{"formula": "Y2FeCrO6", "sg": "P21/c", "xc": "DFT-r2SCAN", "formation energy per atom [eV atom⁻¹]": -3.01}